First-principles data

r2SCAN meta-GGA predicts that an O atom (bonded to 2 In and 1 Zn; 3.35 Å from the defect) at interstitial H (charge -1; as H on metal; nearest metals Zn at 1.7 Å, Zn at 1.8 Å, In at 3.0 Å, Ga at 3.0 Å and In at 3.2 Å) in amorphous In-Ga-Zn oxide (In:Ga:Zn = 2:1:2) (remark: not checked against measurements; a learned potential made the glass; usually not the lowest form at this charge; without the cell's charged background, about 0.2 eV higher per unit of positive charge; with the core hole its sign may differ) has an initial-state ΔBE(O 1s) vs. the O mean in the defect-free film of -0.13 eV and an initial-state contribution to the O 1s binding energy shift, referenced to the same atom with no defect present of 0.11 eV.
HSE06 on r2SCAN geometries gives disilicon dinitride oxide (Cmc2_1) (Si2N2O-type (a > b > c), shear in the [010] direction on the (001) plane, remaining stresses relaxed to zero) (remark: the same calculation in r2SCAN missed its lab check) an ideal shear strength τ_max (estimated at the strain where the r2SCAN stress peaks) of 24.0 GPa.
binary-encounter-Bethe (BEB) theory on G0W0 levels//ωB97X-D3(BJ) predicts that gaseous MgH(OiPr) (name: hydrido(isopropoxo)magnesium) (remark: not checked against measurements) has an ionization rate constant Kiz for Maxwellian electrons at Te = 2 eV of 4e-16 m³/s, an ionization rate constant Kiz for Maxwellian electrons at Te = 3 eV of 3.3e-15 m³/s, an ionization rate constant Kiz for Maxwellian electrons at Te = 5 eV of 2.1e-14 m³/s and an ionization rate constant Kiz for Maxwellian electrons at Te = 10 eV of 1e-13 m³/s.
r2SCAN meta-GGA predicts that Mo substituting for Co at the coincidence interface of Si-terminated CoSi2(111) with Ru(0001) (one solute atom per 0.86 nm², matched at 7:13 surface cells, rotated by 5.2°, Ru strained by 2% and 2%) (remark: not checked against measurements; an idealized interface, with no sites tried inside the Ru; the conductor would break within itself first) has a free-surface segregation energy from its most stable form, off the lattice sites beside an empty Co site, in bulk CoSi2 (negative if bound) (solute on the Ru fracture surface) of 0.22 eV.
rev-vdW-DF2 gives the band of the Hf-O stretch of OH bonded to Hf (mixed with the bend of OH bonded to Hf; the 3rd highest in wavenumber of 3 such; 2 modes per cell) at the reacting site before the step Hf-O-H* + InMe3 → Hf-O-InMe2* + CH4 (earlier: HfCl4 binds at O-H and loses Cl as HCl, then H2O replaces the grafted group's Cl with OH, releasing HCl (three times)) on α-cristobalite SiO2(101) with a single-silanol density of 4.9 nm⁻² (cell area 1.6 nm²) a mean internuclear distance r of the bonds taking part in the stretch of 2.028 Å.
optB88-vdW//rev-vdW-DF2 predicts that breakdown of Ir(CH2CHCH2)3* into Ir(CH2CHCH2)2* and CH2CHCH2* on an Ir(211) surface carrying a preadsorbed H layer of 5.5 atoms per nm² (surface cell area 1.82 nm²) (remark: the same calculation in rev-vdW-DF2 missed its lab check on clean surfaces' barriers; any barrier to entering the layer is left out) has a transition-state energy relative to the gas-phase reactant of -3.13 eV.
TASK predicts that interstitial O near the interface of SiO2 on Si0.5Ge0.5(001) strained to Si (0.3 Å into the amorphous SiO2 from interface 1, bonded to 2 Si at charge 0, bonded to 2 Si at charge -2) (remark: one site in one model; a metastable level in HSE06; its rebonding leaves an atom further out short of a bond; the same calculation in HSE06 missed its lab check) has a defect transition level (-1/-2) above EV of Si0.5Ge0.5 of 0.57 eV.
ωB97M-V/SMD//B3LYP-D4 predicts that the second intermediate in the aqueous cleavage of the Si-O bond of Si(OSiH3)2(OH)-OH (a cluster model of SiO2) by HF2⁻ with NH4⁺ (3 further explicit waters, etchant at 1 mol/L, its parts already together, associative path; at this point: adduct) has a Wiberg bond order between the central Si and the leaving O of 0.73, an IAO-derived charge of the silicon center of 1.91 e, an IAO-derived partial atomic charge on the O being displaced of -0.91 e and a new-bond Si–F Wiberg index of 0.49.
r2SCAN meta-GGA predicts that substitutional lithium on the tellurium site in paratellurite (tellurium(IV) oxide) has a Bader charge of the Li atom in charge state -1 of 0.92 e and a Bader charge of the Li atom in charge state -3 of 0.91 e.
r2SCAN+rVV10 gives acetic acid adsorbed on Pt(111), with a quarter layer of O in fcc hollows (2×2) (coverage 0.94 × 10¹⁴ cm⁻², molecular state) (remark: not checked against measurements; at best metastable, as a reacted form is lower in r2SCAN+rVV10) an adsorption energy (negative if bound) of -0.90 eV.
a collision-limit estimate on CCSD(T)//PBE0-D3(BJ) gives the gas-phase reaction TiPh(OMe)3 → Ti(OMe)3 + Ph (remark: not checked against measurements) an upper-limit estimate of log10(k∞ / s⁻¹) at T = 200 °C of -12.6, an upper-limit estimate of log10(k∞ / s⁻¹) at T = 300 °C of -7.0 and an upper-limit estimate of log10(k∞ / s⁻¹) at T = 400 °C of -3.0.
r2SCAN meta-GGA predicts that a free-standing (110) nanofilm (thickness 1.13 nm) of cobalt disilicide (Fm-3m) (6 atomic planes, ordered array of 5 H adatoms per nm² on the upper surface) has a perpendicular offset Δz of H above the highest-lying atom of the film of 0.96 Å, a shortest H(ads)–Co interatomic distance of 1.63 Å and a shortest H(ads)–Si interatomic distance of 1.66 Å.
r2SCAN on HSE06 geometries predicts that O on C's site next to Si on C's site in 4H-SiC (P63mc) (4H polytype, charge +1, spin 1/2, on the hexagonal site of C and the quasi-cubic site of C, about Cs symmetry, nucleus: Si with 4 C at 1.86 to 1.90 Å, 3.1 Å from the atom with the most spin, mean of 2 alike) (remark: this charge is never the stable one) has a N↑ − N↓ in the atom's Voronoi cell of 0.008 electrons.
CCSD(T)//ωB97X-D3(BJ) predicts that the gas-phase reaction Al(NH2)F2 + NH3 → Al(NH2)2F + HF has a molar reaction enthalpy ΔrH at T = 298 K of 92.1 kJ mol⁻¹.
RPBE at r2SCAN's lattice gives the aluminum–oxygen complex (Al_Ga–O_i) in indium gallium zinc oxide (P2/m) (Ga/Zn row ordering, q = -2, point group C1) (remark: the structure may be metastable in r2SCAN) a mean Al–O distance (defect Al to 3 O neighbours) of 1.794 Å and a d(O–Ga) at the defect of 1.879 Å.
r2SCAN on r2SCAN+rVV10 geometries gives an O atom (in C5HF6O2, which has no bond to the surface; bonded to C; accepting an H bond from N; one of 2 alike) of reacted hexafluoroacetylacetone (enol) (split into C5HF6O2 (with no bond to the surface) and H (on N)) on GaN(0001) with 75% NH2 and 25% NH3 on the top-layer Ga sites (surface concentration Γ = 0.95 nm⁻²) (remark: the slab has an unscreened polarization field; other products may be lower) a Bader effective charge of oxygen in the ground state of -1.17 e, an O Bader charge (core-hole state, incl. hole charge) of -0.71 e and a Bader electron gain ΔN of the adsorbate in response to core ionization (overestimates the transferred charge) of 0.09.